Calculations on a free-standing 2D crystal of CdSnSSe with LDA yield an average nearest-neighbor distance of 2.540 Å, a z<sub>max</sub> − z<sub>min</sub> of the atomic positions of 2.689 Å, a unit-cell parameter a of 4.106 Å and a b-axis lattice constant of 4.198 Å. With RPBE, we obtain for InGa<sub>2</sub>N<sub>3</sub> (indium gallium nitride) in C222<sub>1</sub>, #20 (remark: doubtful: it includes the strain energy of another functional's geometry) a ΔE relative to the I-4m2 configuration of -8.742 meV per atom. Calculations on K<sub>2</sub>Te<sub>3</sub> (potassium telluride) in Pnma, #62 with HSE06 (remark: doubtful: the k-points may have missed a band edge, or a crossing of bands) yield a theoretical bandgap of 1.40 eV. With MACE-MPA-0+D3(BJ) (machine-learned potential), we obtain for layered perovskite Cs<sub>3</sub>Sb<sub>2</sub>Br<sub>9</sub> (+2% strain applied along the [1-100] axis) an E(ε) − E(0) of 0.783 meV per atom and a uniaxial stress σ (positive in tension) of 0.344 GPa. Calculations on PbZnTe2 in R-3m with LDA yield a formation enthalpy of -0.24 eV/atom. Calculations on SiO<sub>2</sub> in Ima2, #46 (biaxially strained by +1.5% in the (001) plane) with PBE0@PBE yield a theoretical bandgap of 8.13 eV. As measured, unstrained SiO2 (α-quartz, P3121) has a band gap of 8.9 eV. With vdW-DF-C09, we obtain for cubic PbTiO3 in Pm-3m (started as Pmmm) a Hill shear modulus of 104.6 GPa, a Hill-averaged Young's modulus of 266.1 GPa, an isotropic Poisson ratio (VRH) of 0.272, a longitudinal sound velocity v<sub>l</sub> (polycrystalline) of 6.360 km/s and a speed of sound (shear waves, polycrystal) of 3.561 km/s. In the lab, PbTiO3 (P4mm) shows a Young's modulus of 81 GPa (298 K). In the lab, PbTiO3 (tetragonal perovskite, P4mm) shows a Poisson's ratio of 0.2. With PBEsol, we obtain for NaFeMnO4 in Imma (+1.5% uniaxial strain along [001], other dimensions held) an electronic density of states near the Fermi level (within about 0.4 eV) of 0.338 states/eV per atom, a spin polarization near E<sub>F</sub> of -10.71 % and a maximum spin magnetic moment on a single atom of 3.841 μB.